Simulation summary

Calculations on SrLaMnAlO6 in P4/nmm with r2SCAN+rVV10 yield an elongation of the crystal's equilibrium form of 1, a flatness of the equilibrium crystal shape of 1.02, a mean specific surface energy of the Wulff polyhedron of 1.80 J/m^2, a nanoparticle formation energy (size 5 nm) of -3.052 eV atom⁻¹ and an ECS sphericity of 0.94.

Calculations on rhombohedral La3Ge2 in R-3 with DFT (PBEsol) yield a net magnetization of 0.00 μB per atom.

Calculations on hexagonal Tl2Se in P6_3/mmc with r2SCAN+rVV10 yield an energy relative to competing phases of 17 meV atom⁻¹ and a DOS at the Fermi level of 0.04 per eV per atom.

Calculations on tetragonal Al2Li4SbTe2I3 in P-4m2 with DFT (r2SCAN) yield an electronic dielectric permittivity εel (r2SCAN meta-GGA) of 4.70.

Calculations on a (110) slab of cubic CoTaSi in F-43m (no spin) with DFT (r2SCAN) yield a surface energy of 3.05 J/m^2.

With DFT (r2SCAN), we obtain for monoclinic SnCuLiS3 in Cc a ρ_calc of 3.77 g/cc, an energy relative to competing phases of 17 meV atom⁻¹ and an energy of cohesion of 3.66 eV atom⁻¹.

Calculations on rhombohedral Al2Ca2Ge2Te in R-3m with DFT (r2SCAN) yield a bulk modulus B0 of 56 GPa.

With DFT (r2SCAN), we obtain for Cs3KNa8(BO3)4 in Pmm2 a ρ_calc of 3.60 g/cc, an energy relative to competing phases of 4 meV atom⁻¹ and an energy of cohesion of 4.64 eV atom⁻¹.

With r2SCAN+rVV10, we obtain for triclinic In17GdAs6TeSe35 in P1 (remark: the magnetic order is undecided) a net magnetization of 0.12 μB per atom.

With the study of adsorption in HSE06 (starting from r2SCAN's structures), we obtain for a (001) slab of tetragonal Zr32BC24N7 in P4/mmm a ΔE_H* (HSE06) of -0.58 eV, a ΔE_N* (HSE06) of -0.95 eV and an E_ads(H) − E_ads(N) (HSE06) of 0.37 eV.

Calculations on a (100) slab of triclinic Be8Ge8BiP15 in P1 with DFT (r2SCAN) (remark: may be polar) yield a surface energy of 1.09 J/m^2.

With DFT (r2SCAN), we obtain for orthorhombic AlNiSc in Cmcm an rms Fermi velocity of 3.78 10⁵ m/s.

With DFT (r2SCAN), we obtain for hexagonal NbTi2Si6 in P6_222 a ΔEf of -0.53 eV atom⁻¹.

With GW (G0W0@r2SCAN), we obtain for monoclinic PtGe15O32 in C2 (start: r²SCAN) a calculated VBM–CBM gap of 4.16 eV.

With r2SCAN+rVV10, we obtain for cubic Sc3AsS3 in I4_132 a shear modulus G of 47 GPa and a Young's modulus of 116 GPa.

Calculations on Li_Mg in tetragonal BeMg3Te4 in I-42m with the study of a defect (r2SCAN, against HSE06's band edges, with one trapped carrier's self-interaction removed) yield a defect formation energy at mid-gap under the most favorable growth conditions of -0.15 eV.

Calculations on monoclinic IrGd3Te2 in P2_1/m with r2SCAN+rVV10 yield a cell volume per atom of 27.6 Å³ per atom.

With DFT (r2SCAN), we obtain for monoclinic YOF in P2_1/c a shear modulus G of 57 GPa and a Young's modulus of 149 GPa.

Calculations on tetragonal AlGa2Tc in P4_2/mnm with DFT (r2SCAN) yield a cell volume per atom of 18.2 Å³ per atom.

With hybrid DFT (HSE06), we obtain for orthorhombic AlBa2NaO4 in Pnma a net magnetization of 0.00 μB per atom.

With DFT (r2SCAN), we obtain for MnN in P4/mmm a cell volume per atom of 9.4 Å³ per atom.

With DFT (r2SCAN), we obtain for orthorhombic Zr3ZnCeN6 in Cmc2_1 a ΔEf of -1.51 eV atom⁻¹.

With DFT (r2SCAN), we obtain for LiMgAlS3 in Cc a calculated VBM–CBM gap of 4.49 eV.

Calculations on rhombohedral NaSr3Be3B3O9F4 in R3m with hybrid DFT (HSE06) yield a calculated VBM–CBM gap of 6.77 eV.

With HSE06, as a correction to r2SCAN+rVV10, we obtain for a (010) slab of orthorhombic ordered Cs1.5K0.5WS4 in Pbcn (against: water) an ionization energy (HSE06) of 5.39 eV and an E_vac − EC (HSE06) of 2.48 eV.

With DFT (r2SCAN), we obtain for NaOsO3 in P21/m a cell volume per atom of 10.8 Å³ per atom.

With DFT (r2SCAN), we obtain for Zr2TaSi2 in Cmmm a mean E_vac for a set of vacancies of 2.92 eV.

Calculations on trigonal V2TiGaN2 in P3m1 with DFT (r2SCAN) yield a cell volume per atom of 11.0 Å³ per atom.

With DFT (r2SCAN), we obtain for BaTa2O3(PO4)2 in R-3m a ρ_calc of 5.20 g/cc, an energy relative to competing phases of -1 meV atom⁻¹ and an energy of cohesion of 6.45 eV atom⁻¹.

Calculations on triclinic Zr15Hf5O37S in P1 with r2SCANh yield a ΔEf of -3.60 eV atom⁻¹.

With DFT (r2SCAN), we obtain for orthorhombic RhPd2Te3 in Pnma a cell volume per atom of 21.2 Å³ per atom.

Calculations on Vac_Rh⁰ in rhombohedral Rh3Ni13Mg6Si7 in R3m with DFT (r2SCAN) yield a vacancy-induced change in total magnetic moment of 0.00 μ_B.